Task: estimate the DFT-r2SCAN result for W replacing Nb in Ta₆Nb₂CN₃ (No. 10) (1-in-4 replacement).
Answer: cell parameter a 5.364 Å, lattice constant b 3.097 Å, cell parameter along the c axis 9.714 Å, average distance from the impurity site to the 3 nearest atoms 2.157 Å and relative change in volume per atom -0.767 %

Q: What does DFT-HSE06 give for Pb replacing Ga (site 2 of 2) in Ga₃Al₄BN₈ (No. 8) (1-in-12 replacement)?
A: The cell parameter a is 9.969 Å, the lattice constant b is 6.170 Å, the cell parameter along the c axis is 7.289 Å, the average distance from the impurity site to the 4 nearest atoms is 2.202 Å and the relative change in volume per atom is 1.802 %.

Q: What does DFT-r2SCAN give for Te substituting for Br (2-fold site) in KBr3 (R-3m) (1 in 24)?
A: The cell parameter a is 5.262 Å, the cell parameter along the c axis is 23.57 Å, the average distance from the impurity site to the 2 nearest atoms is 2.732 Å and the relative change in volume per atom is 0.023 %.

Q: What does DFT-r2SCAN give for La2PdGe2 (C2/m)?
A: The cell parameter a is 11.15 Å, the lattice constant b is 4.426 Å, the cell parameter along the c axis is 11.36 Å, the theoretical density is 7.096 g/cm³, the mean nearest-neighbor separation is 2.792 Å and the β (conventional cell) is 117.8 deg.

Task: estimate the DFT-r2SCAN result for Nb replacing Al in delafossite silver aluminate (No. 166) (1-in-13 replacement).
Answer: cell parameter a 2.891 Å, cell parameter along the c axis 18.84 Å, average distance from the impurity site to the 6 nearest atoms 1.998 Å and relative change in volume per atom 3.196 %

Task: estimate the DFT-HSE06 result for Ti replacing Sb in a sheet of SbBO₃ (1-in-6 replacement).
Answer: cell parameter a 4.699 Å, lattice constant b 4.849 Å, thickness between the outermost atoms 4.039 Å, average distance from the impurity site to the 3 nearest atoms 1.879 Å and relative change in area per atom -1.033 %

Q: What does DFT-r2SCAN give for LaNiRuGe₂ (No. 119)?
A: The cell parameter a is 4.098 Å, the cell parameter along the c axis is 10.78 Å, the theoretical density is 8.146 g/cm³, the mean nearest-neighbor separation is 2.577 Å and the smallest interatomic separation is 2.415 Å.

Q: What does DFT-r2SCAN give for I substituting for Te in LuAgTe2 (P-3m1) (1 in 18)?
A: The cell parameter a is 4.305 Å, the cell parameter along the c axis is 7.004 Å, the average distance from the impurity site to the 6 nearest atoms is 3.232 Å and the relative change in volume per atom is 0.155 %.

Q: What does DFT-PBEsol give for AuInTe₂ (No. 4)?
A: The cell parameter a is 6.649 Å, the lattice constant b is 4.439 Å and the cell parameter along the c axis is 7.729 Å.

Task: estimate the DFT-r2SCAN result for Zn₂SSe (No. 8).
Answer: cell parameter a 14.49 Å, lattice constant b 3.903 Å and cell parameter along the c axis 13.51 Å

Q: What does DFT-HSE06 give for RbKCd₂P₂ (No. 164)?
A: The cell parameter a is 4.413 Å, the cell parameter along the c axis is 10.43 Å, the theoretical density is 3.884 g/cm³, the mean nearest-neighbor separation is 2.912 Å and the P–neighbour distance averaged over the 3 closest atoms is 2.548 Å.

Task: estimate the DFT-r2SCAN result for W replacing Ti (7-fold site) in Ti₅Se₄ (No. 87) (1-in-15 replacement).
Answer: cell parameter a 9.670 Å, cell parameter along the c axis 3.473 Å, average distance from the impurity site to the 7 nearest atoms 2.663 Å and relative change in volume per atom -0.884 %

Task: estimate the DFT-r2SCAN result for Mo replacing Ti in D019 trititanium aluminide (1-in-18 replacement).
Answer: cell parameter a 5.759 Å, cell parameter along the c axis 4.621 Å, average distance from the impurity site to the 12 nearest atoms 2.846 Å and relative change in volume per atom -0.656 %

Task: estimate the DFT-r2SCAN result for Ta replacing Nb in Cs₂NbBr₂I₄ (No. 139) (1-in-4 replacement).
Answer: cell parameter a 8.237 Å, cell parameter along the c axis 11.07 Å, average distance from the impurity site to the 6 nearest atoms 2.709 Å and relative change in volume per atom 0.035 %

Task: estimate the DFT-PBEsol result for Bi replacing Mn in MnFe₂Al (No. 139) (1-in-8 replacement).
Answer: cell parameter a 4.003 Å, cell parameter along the c axis 5.653 Å, average distance from the impurity site to the 8 nearest atoms 2.528 Å and relative change in volume per atom 3.431 %

Q: What does DFT-r2SCAN give for KNa₂ScI₆ (No. 146)?
A: The cell parameter a is 7.964 Å and the cell parameter along the c axis is 21.92 Å.